Task: estimate the LAK on r²SCAN geometries result for an In atom (bonded to 6 O; 3.95 Å from the defect) at an O vacancy (charge +2; the missing O was bonded to 3 In and 1 Zn; nearest metals In at 2.1 Å, In at 2.2 Å, Zn at 2.4 Å, In at 2.8 Å and Zn at 3.5 Å) in amorphous indium gallium zinc oxide with an atomic ratio of In:Ga:Zn = 1:1:2 (remark: such values missed their lab check, which had only other elements; a learned potential made the glass; includes a lasting rearrangement of the glass).
Answer: ¹¹⁵In NMR quadrupolar coupling parameter C_Q -63 MHz

Q: What does LAK on r²SCAN geometries give for an In atom (with a share of the trapped electrons; neighbours O at 2.13, 2.15, 2.25 and 2.33 Å; nearest metal In at 2.96 Å; 1.65 Å from the defect) at an O vacancy (charge 0; the missing O was bonded to 3 In; nearest metals In at 1.7 Å, In at 1.9 Å, In at 2.0 Å, Zn at 3.1 Å and Zn at 3.4 Å) in amorphous InGaZnO4 of low density (4.75 g/cm³) (remark: such values missed their lab check, which had only other elements; a learned potential made the glass)?
A: The ¹¹⁵In NMR quadrupolar coupling parameter C_Q is -212 MHz and the EFG asymmetry parameter η is 0.82.

Q: What does LAK on r²SCAN geometries give for an In atom (bonded to 5 O; 3.21 Å from the defect) at interstitial H (charge -1; as H on metal; nearest metals Zn at 1.5 Å, Ga at 2.1 Å, In at 2.6 Å, In at 3.2 Å and Ga at 3.5 Å) in amorphous indium gallium zinc oxide with an atomic ratio of In:Ga:Zn = 2:1:1 (remark: such values missed their lab check, which had only other elements; a learned potential made the glass; usually not the lowest form at this charge)?
A: The ¹¹⁵In NMR quadrupolar coupling parameter C_Q is -248 MHz.

Task: estimate the HSE06 on r²SCAN geometries result for an In atom (bonded to 5 O and 1 H; to 5 O without the defect; 1.91 Å from the defect) at interstitial H (charge -1; as H on metal; nearest metals In at 1.8 Å, In at 1.9 Å, Zn at 3.1 Å, In at 3.3 Å and Ga at 3.3 Å) in amorphous In-Ga-Zn oxide (In:Ga:Zn = 4:1:1) (remark: such values missed their lab check, which had only other elements; a learned potential made the glass; usually not the lowest form at this charge).
Answer: ¹¹⁵In NMR quadrupolar coupling parameter C_Q 180 MHz

Q: What does HSE06 on r²SCAN geometries give for an In atom (bonded to 5 O; 3.99 Å from the defect) at an O vacancy holding two H (charge 0; as two H on metals; the missing O was bonded to 4 In; nearest metals In at 2.3 Å, In at 2.6 Å, In at 2.6 Å, In at 2.8 Å and Zn at 3.0 Å) in a-InZnO (In:Zn = 1:2) (remark: such values missed their lab check, which had only other elements; a learned potential made the glass)?
A: The ¹¹⁵In NMR quadrupolar coupling parameter C_Q is 239 MHz.

Task: estimate the LAK on r²SCAN geometries result for an In atom (bonded to 6 O; 2.52 Å from the defect) at interstitial H (charge +1; as a hydroxyl; nearest metals Ga at 2.4 Å, In at 2.5 Å, Ga at 2.5 Å, In at 2.5 Å and In at 2.6 Å) in a-InGaO (In:Ga = 3:1) (remark: such values missed their lab check, which had only other elements; a learned potential made the glass; the structure isn't a minimum in HSE06).
Answer: ¹¹⁵In NMR quadrupolar coupling parameter C_Q -194 MHz

Q: What does r²SCAN give for an In atom (with a share of the trapped electrons; neighbours O at 2.12, 2.18, 2.38 and 2.42 Å; nearest metal Ga at 2.64 Å; 2.2 Å from the defect) at an O vacancy holding one H (charge -1; as H on metal; the missing O was bonded to 1 In and 3 Ga; nearest metals Ga at 1.8 Å, Ga at 2.2 Å, In at 2.2 Å, Ga at 2.4 Å and Ga at 3.0 Å) in amorphous indium gallium zinc oxide with an atomic ratio of In:Ga:Zn = 1:3:2 (remark: such values missed their lab check, which had only other elements; a learned potential made the glass; metals trap two of the electrons, and in HSE06 such forms are almost never as stable as charge +1; includes a lasting rearrangement of the glass)?
A: The ¹¹⁵In NMR quadrupolar coupling parameter C_Q is -311 MHz and the EFG asymmetry parameter η is 0.68.

Q: What does r²SCAN give for an In atom (bonded to 5 O; 3.88 Å from the defect) at an O vacancy (charge 0; the missing O was bonded to 1 In, 1 Ga and 2 Zn; nearest metals Zn at 1.6 Å, Ga at 1.8 Å, Zn at 1.8 Å, In at 2.9 Å and Zn at 3.4 Å) in amorphous In-Ga-Zn oxide (In:Ga:Zn = 2:1:2) (remark: such values missed their lab check, which had only other elements; a learned potential made the glass)?
A: The ¹¹⁵In NMR quadrupolar coupling parameter C_Q is 207 MHz and the EFG asymmetry parameter η is 0.63.

Task: estimate the HSE06 on r²SCAN geometries result for an In atom (bonded to 4 O; to 5 O without the defect; 2.53 Å from the defect) at an O vacancy holding two H (charge +2; as one H on metal and a hydroxyl; the missing O was bonded to 1 In and 3 Zn; nearest metals Zn at 1.7 Å, Zn at 2.2 Å, Zn at 2.2 Å, In at 2.5 Å and Zn at 3.0 Å) in amorphous indium gallium zinc oxide with an atomic ratio of In:Ga:Zn = 2:1:3 (remark: such values missed their lab check, which had only other elements; a learned potential made the glass).
Answer: ¹¹⁵In NMR quadrupolar coupling parameter C_Q 458 MHz

Task: estimate the LAK on r²SCAN geometries result for an In atom (bonded to 6 O at 2.12 to 2.27 Å) in amorphous In-Ga-Zn oxide (In:Ga:Zn = 3:1:1) (defect-free, quenched sample 2) (remark: such values missed their lab check, which had only other elements; a learned potential made the glass).
Answer: ¹¹⁵In NMR quadrupolar coupling parameter C_Q -127 MHz

Q: What does r²SCAN give for an In atom (bonded to 6 O; 3.91 Å from the defect) at interstitial H (charge -1; as a hydroxyl; nearest metals Zn at 2.5 Å, In at 2.6 Å, In at 2.7 Å, In at 3.4 Å and In at 3.6 Å) in amorphous indium gallium zinc oxide with an atomic ratio of In:Ga:Zn = 10:1:1 (remark: such values missed their lab check, which had only other elements; a learned potential made the glass; it may ionize in a larger cell; metals trap two of the electrons, and in HSE06 such forms are almost never as stable as charge +1; includes a lasting rearrangement of the glass)?
A: The ¹¹⁵In NMR quadrupolar coupling parameter C_Q is -240 MHz and the EFG asymmetry parameter η is 0.79.

Task: estimate the r²SCAN with semicore states result for an In atom (bonded to 5 O at 2.02 to 2.20 Å) in amorphous In-Ga-Zn oxide (In:Ga:Zn = 4:2:3) (defect-free, quenched sample 1) (remark: such values missed their lab check, which had only other elements; a learned potential made the glass).
Answer: ¹¹⁵In NMR quadrupolar coupling parameter C_Q -174 MHz